DFT results

RPBE predicts that Mo at the fcc Rh Σ5 (310)[001] symmetric tilt GB (0.91 nm² per solute atom) (remark: the same calculation in r2SCAN missed its lab check) has a lowest segregation energy, referenced to a substitutional site in bulk Rh (negative values favour segregation) of -0.19 eV.